derived from AMSET without the carriers' screening of phonons (r2SCAN's bands fitted to HSE06's, with spin-orbit coupling), and from the phonons' Boltzmann equation (r2SCAN+rVV10) predicts that rhombohedral KPbLaSn2Te5 in R3m, No. 160 (temperature: 300) has a maximum n-type thermoelectric figure of merit at 600 K (κ_L scaled from 300 K) of 0.49.

derived from AMSET without the carriers' screening of phonons (r2SCAN's bands fitted to HSE06's, with spin-orbit coupling), and from the phonons' Boltzmann equation (r2SCAN+rVV10) gives cubic ordered Cd0.75Zn0.25Se in P-43m, No. 215 a maximum n-type thermoelectric figure of merit at 600 K (κ_L scaled from 300 K) of 0.1.

derived from AMSET without the carriers' screening of phonons (r2SCAN's bands fitted to HSE06's, with spin-orbit coupling), and from the phonons' Boltzmann equation (r2SCAN) gives orthorhombic HgZn2S3 in Fdd2, No. 43 a maximum n-type thermoelectric figure of merit at 600 K (κ_L scaled from 300 K) of 0.2.

derived from AMSET without the carriers' screening of phonons (r2SCAN's bands fitted to HSE06's, with spin-orbit coupling), and from the phonons' Boltzmann equation (r2SCAN) predicts that CuGa3P2Se2 in P-4m2 has a maximum n-type thermoelectric figure of merit at 600 K (κ_L scaled from 300 K) of 0.22.

derived from AMSET without the carriers' screening of phonons (r2SCAN's bands fitted to HSE06's, with spin-orbit coupling), and from the phonons' Boltzmann equation (r2SCAN) gives tetragonal CdSbP in P41212, No. 92 (temperature: 300) a maximum n-type thermoelectric figure of merit at 600 K (κ_L scaled from 300 K) of 0.71.

derived from AMSET without the carriers' screening of phonons (r2SCAN's bands fitted to HSE06's, with spin-orbit coupling), and from the phonons' Boltzmann equation (r2SCAN+D4) predicts that 2H-MoTe2 in P63/mmc has a maximum n-type thermoelectric figure of merit at 600 K (κ_L scaled from 300 K) of 0.59.

derived from AMSET without the carriers' screening of phonons (r2SCAN's bands fitted to HSE06's, with spin-orbit coupling), and from the phonons' Boltzmann equation (r2SCAN+rVV10) gives tetragonal AcCoC2 in P41, No. 76 (temperature: 300) a maximum n-type thermoelectric figure of merit at 600 K (κ_L scaled from 300 K) of 0.29.

derived from AMSET without the carriers' screening of phonons (r2SCAN's bands fitted to HSE06's, with spin-orbit coupling), and from the phonons' Boltzmann equation (r2SCAN) predicts that monoclinic CaLa2CeN4 in C2/m, No. 12 (temperature: 300) has a maximum n-type thermoelectric figure of merit at 600 K (κ_L scaled from 300 K) of 0.47.

derived from AMSET without the carriers' screening of phonons (r2SCAN's bands fitted to HSE06's, with spin-orbit coupling), and from the phonons' Boltzmann equation (r2SCAN+rVV10) gives orthorhombic PbZrS3 in Pnma, No. 62 (temperature: 300) a maximum n-type thermoelectric figure of merit at 600 K (κ_L scaled from 300 K) of 0.44.

derived from AMSET without the carriers' screening of phonons (r2SCAN's bands fitted to HSE06's, with spin-orbit coupling), and from the phonons' Boltzmann equation (r2SCAN+rVV10) gives orthorhombic Na2AgSb in Cmcm, No. 63 (temperature: 300) a maximum n-type thermoelectric figure of merit at 600 K (κ_L scaled from 300 K) of 0.88.

derived from AMSET without the carriers' screening of phonons (r2SCAN's bands fitted to HSE06's, with spin-orbit coupling), and from the phonons' Boltzmann equation (r2SCAN) predicts that tetragonal Ag2MgGeTe4 in I-42m, No. 121 (temperature: 300) has a maximum n-type thermoelectric figure of merit at 600 K (κ_L scaled from 300 K) of 0.71.

derived from AMSET without the carriers' screening of phonons (r2SCAN's bands fitted to HSE06's, with spin-orbit coupling), and from the phonons' Boltzmann equation (r2SCAN+rVV10) predicts that tetragonal BeGeSb2 in I-42d, No. 122 has a maximum n-type thermoelectric figure of merit at 600 K (κ_L scaled from 300 K) of 0.2.